Calculated properties

With PBE, we obtain for Sc2GaN3 [P-3m1] a mean atomic volume of 10.9 Å³/atom.
Calculations on Zr3WCoRuSi3 [Pm] with PW91 yield a mean atomic volume of 16.0 Å³/atom.
Calculations on Sc2InN3 [Immm] with PET-MAD-S 1.6 (machine-learned potential) yield a mean atomic volume of 11.8 Å³/atom.
With PBEsol, we obtain for ZnCd3As8 [C222] a mean atomic volume of 23.6 Å³/atom.
Calculations on Ba4Mg2In2SiGe3 [Fmm2] with r2SCAN yield a mean atomic volume of 31.3 Å³/atom.
With MEAM (force field), we obtain for CoNiAl2 [P21] a mean atomic volume of 12.5 Å³/atom.
With LDA, we obtain for Si3Ge5 [P-43m] a mean atomic volume of 20.9 Å³/atom.
Calculations on Mg4TeSSe2 [I-42m] with PBE yield a mean atomic volume of 28.2 Å³/atom.